First-principles data

Formula & Symmetry & Method & Result \\
\hline
V$_{6}$SiC$_{3}$ & P2$_{1}$/m & DFT-r2SCAN & main component V$_{zz}$ of the EFG tensor at Si 3.24 ×10²¹ V/m²; (V$_{xx}$ − V$_{yy}$)/V$_{zz}$ at the Si site 0.54 \\
yttrium copper silicide (YCu$_{9}$Si$_{2}$) & I4$_{1}$/amd & DFT-r2SCAN & main component V$_{zz}$ of the EFG tensor at Y 1.11 ×10²¹ V/m²; (V$_{xx}$ − V$_{yy}$)/V$_{zz}$ at the Y site 0.00; main component V$_{zz}$ of the EFG tensor at Si 2.76 ×10²¹ V/m²; (V$_{xx}$ − V$_{yy}$)/V$_{zz}$ at the Si site 0.01 \\
Rb2TlBiF6 & P21/c & DFT-r2SCAN & main component V$_{zz}$ of the EFG tensor at Rb -2.98 ×10²¹ V/m²; (V$_{xx}$ − V$_{yy}$)/V$_{zz}$ at the Rb site 0.90; absolute value of the nuclear quadrupole coupling constant of rubidium 9.63 MHz; highest Rb NQR frequency 5.42 MHz; main component V$_{zz}$ of the EFG tensor at Tl -3.94 ×10²¹ V/m²; (V$_{xx}$ − V$_{yy}$)/V$_{zz}$ at the Tl site 0.45 \\
PdSe2 & Pa-3 & DFT-r2SCAN & main component V$_{zz}$ of the EFG tensor at Se 31.7 ×10²¹ V/m²; (V$_{xx}$ − V$_{yy}$)/V$_{zz}$ at the Se site 0.00 \\
potassium thallium protactinium iodide (KTl$_{2}$PaI$_{8}$) & P2/m & r2SCAN+rVV10 & main component V$_{zz}$ of the EFG tensor at K -1.45 ×10²¹ V/m²; (V$_{xx}$ − V$_{yy}$)/V$_{zz}$ at the K site 0.59; absolute value of the nuclear quadrupole coupling constant of potassium 2.11 MHz; highest K NQR frequency 1.12 MHz; main component V$_{zz}$ of the EFG tensor at Tl 16.8 ×10²¹ V/m²; (V$_{xx}$ − V$_{yy}$)/V$_{zz}$ at the Tl site 0.34 \\
lanthanum molybdenum boride (LaMoB$_{3}$) & P2$_{1}$/m & DFT-r2SCAN & main component V$_{zz}$ of the EFG tensor at La -30.3 ×10²¹ V/m²; (V$_{xx}$ − V$_{yy}$)/V$_{zz}$ at the La site 0.23; absolute value of the nuclear quadrupole coupling constant of lanthanum 151 MHz; highest La NQR frequency 32.2 MHz; main component V$_{zz}$ of the EFG tensor at Mo -3.07 ×10²¹ V/m²; (V$_{xx}$ − V$_{yy}$)/V$_{zz}$ at the Mo site 0.28 \\
intermetallic Ta$_{2}$Nb$_{2}$Tc & I4/mmm & DFT-r2SCAN & main component V$_{zz}$ of the EFG tensor at Nb 2.34 ×10²¹ V/m²; (V$_{xx}$ − V$_{yy}$)/V$_{zz}$ at the Nb site 0.00; absolute value of the nuclear quadrupole coupling constant of niobium 18.1 MHz; highest Nb NQR frequency 3.02 MHz; main component V$_{zz}$ of the EFG tensor at Tc -3.99 ×10²¹ V/m²; (V$_{xx}$ − V$_{yy}$)/V$_{zz}$ at the Tc site 0.00 \\
intermetallic Cu$_{3}$Au$_{6}$Ga$_{2}$ & P$\bar{1}$ & DFT-r2SCAN & main component V$_{zz}$ of the EFG tensor at Ga 7.09 ×10²¹ V/m²; (V$_{xx}$ − V$_{yy}$)/V$_{zz}$ at the Ga site 0.26; absolute value of the nuclear quadrupole coupling constant of gallium 29.3 MHz; highest Ga NQR frequency 14.8 MHz \\